compound  symmetry  theory  remark  result
Pd4Cu  I4/mmm  DFT-HSE06  -  computed band gap 0.00 eV
TiNb2RuN4  Pmm2  DFT-r2SCAN  -  density of states within about 0.2 eV of the Fermi level 0.341 states/eV per atom
BaY2S3  P-3m1  TM  -  density of states within about 0.2 eV of the Fermi level 0.381 states/eV per atom
Li3POSe3  Cm  DFT-r2SCAN  -  volume 19.5 Å³/atom
Zn2SnSiSb3P  P1  DFT-HSE06  -  density 5.151 g/cm³; mean distance to the nearest neighbour 2.464 Å; lattice constant a 6.018 Å; lattice constant b 6.050 Å; lattice constant c 7.291 Å; mean distance from P to its 4 nearest neighbours 2.415 Å
La3Ni2O6  I4/mmm  DFT-HSE06  -  density of states within about 0.4 eV of the Fermi level 0.160 states/eV per atom
YMoO4  C2/c  DFT (LDA)  -  density of states within about 0.4 eV of the Fermi level 0.407 states/eV per atom; spin polarisation near the Fermi level 44.17 %; largest spin moment on one atom 0.685 μB
BeInAlSe3S  P1  mBEEF  doubtful  hole mass (harmonic mean over directions) 0.641 m_e